Calculated properties

## RhBO3 (space group R-3c)
derived from HSE06, and from the Bethe-Salpeter equation (on r²SCAN's bands, from G0W0's gap), with any spin-orbit correction results
photon energy of the first bright exciton, with its try's spin-orbit shift: 2.62 eV

## tetragonal MgSr$_2$Ge$_2$O$_7$ (space group P$\bar{4}$2$_1$m)
derived from HSE06, and from the Bethe-Salpeter equation (on r²SCAN's bands, from G0W0's gap), with any spin-orbit correction results
photon energy of the first bright exciton, with its try's spin-orbit shift: 5.96 eV

## monoclinic Ta$_3$BiO$_9$ (space group P2$_1$/m)
derived from HSE06, and from the Bethe-Salpeter equation (on r²SCAN's bands, from G0W0's gap), with any spin-orbit correction results
photon energy of the first bright exciton, with its try's spin-orbit shift: 4.24 eV

## cubic BiCs$_3$O$_3$ (space group P2$_1$3)
derived from HSE06, and from the Bethe-Salpeter equation (on r²SCAN's bands, from G0W0's gap), with any spin-orbit correction results
photon energy of the first bright exciton, with its try's spin-orbit shift: 3.83 eV